First-principles data

| Compound | Space group | System | Method | Remark | Softest optical mode frequency at q = 0 (negative if unstable) [cm^-1] |
|---|---|---|---|---|---|
| orthorhombic Ni5Ag3 | Pmm2, #25 | - | EAM (force field) | - | 47.58 |
| cubic LiNbIrGa | F-43m, #216 | - | PET-OMAD-S (machine-learned potential) | - | 170.4 |
| GaN4 | C2/m | - | PBEsol | - | 217.8 |
| Rh2GaAs | Pmc21 | - | PBEsol | - | 87.46 |
| monoclinic Pd6CuAu | P2/m, #10 | - | EAM (force field) | - | 55.91 |
| B3N2As | Fmm2 | - | GFN1-xTB (tight binding) | - | -187.3 |
| NbCo2Fe | P4/mmm | - | rVV10 | not the ground state | 154.0 |
| RuAuCd2In2 | P4/mmm | - | PBEsol | - | 17.27 |
| tetragonal CsRbBrI | P4/mmm, #123 | -2% strain applied along the [100] axis | PET-OMAD-S (machine-learned potential) | - | 23.67 |
| rhombohedral HgP2 | R3m, #160 | - | optPBE-vdW | - | 22.02 |
| HgZn4S3Se2 | Imm2 | - | PET-OMat-S (machine-learned potential) | - | 28.47 |
| Ta5VSi4 | P4/m | - | PET-OMat-S (machine-learned potential) | - | 84.77 |